Computed values

When Zn incorporated on the Ga sublattice paired with Mg incorporated on the Ga sublattice (ZnGa–MgGa) in wurtzite gallium mononitride [P63mc, hexagonal] (charge -1, spin 1/2, about C1 symmetry, nucleus: N with 3 Ga at 1.92 to 1.94 Å and 1 Zn at 2.01 Å, 3.15 Å from the atom with the most spin) is calculated with HSE06, the smallest-magnitude principal value of the ¹⁴N hyperfine tensor is 4.08 MHz, the ¹⁴N principal hyperfine coupling constant (middle by magnitude) is 4.10 MHz, the principal ¹⁴N hyperfine coupling constant of largest magnitude is 24.2 MHz and the core-polarization contribution to the ¹⁴N isotropic hyperfine coupling constant is -6.79 MHz.
When the reaction HCOOH* → CHOH* + O* on Ru(0001) precovered with 1.3 dmpd per nm² (1.59 nm² cell, dmpd: 2,4-dimethylpentadienyl) is calculated with harmonic transition-state theory on rev-vdW-DF2 (remark: this method missed its lab check on clean surfaces' barriers; an adsorbed state may be short-lived), the log10(k_rev/s⁻¹) at 300 °C, per site at unit coverages is 3.5.
We ran PBEsol ΔSCF on r2SCAN+rVV10 geometries on a C atom (in C2H6In; bonded to 3 H and In; C-In 2.23 Å) of reacted InMe3 (split into C2H6In (on In and P) and CH3 (on P)) on bare InP (110) substrate (adsorbate coverage of 0.68 per nm²) (remark: its lab check passed, but had no case like this; other products may be lower) and found that its binding energy Eb of the carbon 1s level with respect to the vacuum level of the surface without adsorbates (calibrated to one measured line) is 288.26 eV.
We ran HSE06 on Se on a lattice site paired with B on a lattice site (SeSi–BSi) in c-elemental silicon (lowest-energy structure taken separately for each charge) and found that its (1+/0) charge transition level above the VBM is 0.86 eV, its dε(+1/0)/dP, referenced to the VBM is -4 meV/GPa and its pressure coefficient of the (+1/0) transition level relative to the conduction band, as depth below the CBM is -13 meV/GPa.
When gaseous Sn(OMe)4 (name: tetramethoxotin) is calculated with binary-encounter-Bethe (BEB) theory on Hartree-Fock orbitals with an ωB97M-V threshold (remark: this method missed its lab check), the maximum total ionisation cross section by electron impact is 20.7 Å².
We ran RPBE//rev-vdW-DF2 on the conversion of adsorbed WF6 and adsorbed hydrogen into adsorbed WF5 and adsorbed HF on W(110) (remark: an adsorbed state has a lower form, perhaps behind a barrier; only an estimate, as no saddle converged; further bonds break past the saddle) and found that its activation barrier from reactants adsorbed at infinite separation is 0.65 eV.
When the gas-phase reaction [InCl2(OAc)]2 → 2 InCl2(OAc) is calculated with a collision-limit estimate on PBE0-D3(BJ) (remark: not checked against measurements), the upper limit of log10 k∞ (k∞ in s⁻¹) at 200 °C is 7.8, the upper limit of log10 k∞ (k∞ in s⁻¹) at 300 °C is 9.7 and the upper limit of log10 k∞ (k∞ in s⁻¹) at 400 °C is 11.0.
When the reaction CoCp2* → Co(cyclo[CCHCHCHCH])(Cp)* + H* on Co/Si-terminated CoSi(100) precovered with 14.1 Si per nm² (1.56 nm² cell) is calculated with optB88-vdW//rev-vdW-DF2 (remark: the same calculation in rev-vdW-DF2 missed its lab check on clean surfaces' barriers), the transition-state energy relative to the adsorbed reactant is 0.59 eV, the Ea,app (from the gas-phase reactant) is -0.69 eV and the ETS(covered) − ETS(clean), both relative to the gas phase is 0.48 eV.
We ran TASK on hydrogen interstitial near the heterointerface of an amorphous Al2O3 film on amorphous InGaZnO4 (d = 5.2 Å from interface 2 into a-Al2O3, bonding: 1 O (q = +1), 1 Al (q = -1)) (remark: one site in one model; one charge is only metastable; its depth differs with its charge; the same calculation in HSE06 missed its lab check) and found that its (+1/-1) charge transition level above the VBM of amorphous InGaZnO4 is 2.92 eV.
We ran rev-vdW-DF2 on gaseous Zn2(S2CNEt2)4 in the saturated vapor over solid Zn2(S2CNEt2)4 (molecular crystal in the P21/c structure, primitive cell of 2 formula units) (remark: this method missed its lab check on differences between like compounds; melting and decomposition are ignored; this method overstates metal-organics' vapor pressures, on average over tenfold; this functional's sublimation energies depend on the pseudopotentials) and found that its gas-phase mole fraction at the 1 Torr saturation temperature is 1.9e-06.
We ran ωB97X-D3(BJ) on the product complex of the gas-phase protolysis Ti(N(CH3)2)4 + (CH3)3CNH2 → Ti((CH3)3CNH)(N(CH3)2)3 + HN(CH3)2 (spin multiplicity 1) and found that its distance between the H and N atoms that become bonded in the reaction is 1.01 Å and its hydrogen-nitrogen bond order from Mayer analysis for the bond that the reaction forms is 0.94.
When an N atom (in C4H12NSi; bonded to 2 C and Si) of the adsorbed product of the step SiH2(NEt2)2 → SiH2(NEt2)* + NEt2* on adsorbate-free Ge(100) with buckled Ge-Ge dimers in a p(2×2) arrangement (adsorbate coverage of 0.78 per nm²) is calculated with r2SCAN ΔSCF on r2SCAN+rVV10 geometries (remark: its lab check passed, but had no case like this; the product may have lower forms), the binding energy Eb of the nitrogen 1s level with respect to the vacuum level of the surface without adsorbates (calibrated to one measured line) is 402.81 eV.
When Cl on O's site in amorphous In-Ga oxide (In:Ga = 1:2) (at an O site originally bonded to Ga at 1.94 Å, Ga at 1.97 Å, In at 2.19 Å) is calculated with DD-PBE0 (remark: a learned potential made the glass; not checked against measurements; one site in one model), the Fermi level, counted upwards from the conduction band minimum, at which the ion takes two electrons and parts into a neutral O vacancy and a distant ion (charge +1) is 0.44 eV.
We ran r2SCAN on oxygen interstitial near the heterointerface of an amorphous HfO2 film on amorphous InGaZnO4 (5.9 Å into the amorphous InGaZnO4 from interface 2, bonded to 1 In + 1 O + 1 Zn at charge 0, bonded to 1 Ga + 1 In + 1 Zn at charge -2, Fermi level at the VBM of amorphous InGaZnO4, against O2 molecules) (remark: one site in one model; its depth differs with its charge; not checked against measurements) and found that its E^f (q = -1) is 1.97 eV and its E^f (q = -2) is 2.65 eV.
When an m-Hf0.5Zr0.5O2 (010) slab in vacuum (P21/c, 5 cation layers) (plane-by-plane Hf/Zr ordering, uncovered surfaces) is calculated with r2SCAN+rVV10 (remark: not checked against measurements), the mean interplanar spacing of cation planes 1 and 2 over both film surfaces, indexed from each surface inwards is 2.390 Å and the mean interplanar spacing of cation planes 2 and 3 over both film surfaces, indexed from each surface inwards is 2.627 Å.
When Na incorporated on the Al sublattice (NaAl) in luzonite-type Ga3AlAs4 (ordered alloy) is calculated with r2SCAN, the net atomic charge of Na from Bader analysis, defect charge state 0 is 0.79 e and the net atomic charge of Na from Bader analysis, defect charge state -2 is 0.78 e.
When vanadium incorporated on the Si sublattice paired with Sc incorporated on the Si sublattice in 4H-carborundum (4H polytype, charge -1, spin 1/2, on the quasi-cubic site of Si and the quasi-cubic site of Si, about C1 symmetry, nucleus: Si with 4 C at 1.87 to 1.90 Å, 3.05 Å from the atom with the most spin, mean of 2 alike) is calculated with PBEsol on HSE06 geometries, the net unpaired spin inside the atomic Voronoi polyhedron is 0.011 electrons.
When an O atom (in BHO; bonded to H and B; accepting an H bond from O, donating an H bond to O) of the adsorbed product of the step O-H* + O-B(OH)2* → (O)2B(OH)* + H2O (earlier: BCl3 binds at O-H and loses Cl as HCl, then H2O replaces the grafted group's Cl with OH, releasing HCl (twice)) on non-crystalline SiO2 carrying 4.1 OH per nm² of surface (adsorbate coverage of 0.69 per nm²) is calculated with r2SCAN on r2SCAN+rVV10 geometries (remark: one small patch, and a learned potential made the glass; the surface is metastable, as it has a lower form; the product may have lower forms), the ground-state QTAIM charge of O is -1.47 e, the final-state Bader charge of O, including the core-hole charge is -1.02 e and the Bader electrons gained by the adsorbate upon core-hole creation (overestimates the charge transfer) is 0.22.
We ran PBEsol on wurtzite GaN:Ca (18.8% of cation sites) with compensating N vacancies (6.25% of N sites) (fully relaxed, single Ga39Ca9N45 SQS) (remark: not checked against measurements; the gap is narrow, which makes responses unsure) and found that its piezoelectrically stiffened longitudinal sound velocity along the c axis is 6.73 km/s.
We ran r2SCAN + transition-state theory with a kT/h prefactor on an O vacancy near the interface of amorphous Al2O3 on amorphous SiO2 (2.1 Å into the amorphous Al2O3 from interface 1, total charge +2, reaction: H in the O vacancy + H on a nearby anion → the vacancy + H2) (remark: one path at one site in one model; an end point may not be fully relaxed; may include a change elsewhere in the stack; the reactants have a lower arrangement; not checked against measurements) and found that its log10 of the forward rate constant (s⁻¹) from the ZPE-corrected barrier at 125 °C is 2.3 and its log10 of the forward rate constant (s⁻¹) from the ZPE-corrected barrier at 400 °C is 6.9.
When rutile-structured TiO2 with 2 lanthanum substituted for titanium and 2 interstitially incorporated lithium per 8 formula units (minimum-energy configuration among those examined, no residual stress, sp. gr. P1, rutile parent-cell axes (a ≤ b)) is calculated with PBEsol on r2SCAN+rVV10 geometries (remark: not checked against measurements; the rutile cell is partly reconstructed), the mean Born effective charge Z*aa of Ti is 4.66 e, the average Born dynamical charge of Ti along b is 4.46 e, the mean Z*cc(Ti) is 4.85 e, the mean Born effective charge Z*aa of La is 4.50 e, the average Born dynamical charge of La along b is 4.47 e and the mean Z*cc(La) is 4.69 e.
When Zr-doped GaAs (F-43m, 6.25% of Ga sites substituted, 1.4×10²¹ cm⁻³) (without spin-orbit coupling, periodic arrangement of neutral dopant atoms, undoped bulk r2SCAN cell dimensions) is calculated with r2SCAN (remark: not checked against measurements), the band-center energy of the second-lowest Zr d level in the majority-spin conduction band, referenced to the VBM is 2.23 eV, the second-lowest majority-spin Zr d conduction-band level bottom above the VBM is 1.91 eV, the top of the second-lowest spin-majority Zr d sub-band lying in the conduction band relative to the valence band maximum is 2.54 eV, the filling of the second majority-spin Zr d level counted up from the lowest, in the conduction band is 0.0 % and the share on Zr of the second-lowest majority-spin Zr d level in the conduction band is 34 %.
We ran ωB97M-V//ωB97X-D3(BJ) on the gas-phase oxidative addition of N2H4 to Pt(CH3)2(CO)2 to form Pt(CH3)2(NH2)2(CO)2 (remark: this method missed its lab check on transition metals' reaction enthalpies) and found that its ΔH_rxn at 298 K is 59.2 kJ mol⁻¹, its ΔGr at 1 bar and 100 °C is 121.7 kJ mol⁻¹, its ΔGr at 1 bar and 200 °C is 138.3 kJ mol⁻¹, its ΔGr at 1 bar and 300 °C is 154.5 kJ mol⁻¹ and its ΔGr at 1 bar and 400 °C is 170.5 kJ mol⁻¹.
When a free-standing (001) film of 6 cation layers cut from polar orthorhombic (Pca21) HfO2 (polar axis c, 1×2 cell, with 2 × (OH⁻ added on the positive face and H⁺ added on the negative face), doped with 1 N for O and 1 F for O per 52 Å² cell, dopants in the outermost cation layer at the polarization's positive face) is calculated with r2SCAN on r2SCAN+rVV10 geometries (remark: not checked against measurements; includes a lasting rearrangement of the host; sensitive to the arrangement of H), the vacuum-level offset of the doped film minus that of the undoped film (positively polarized surface relative to negatively polarized surface) is -0.56 eV.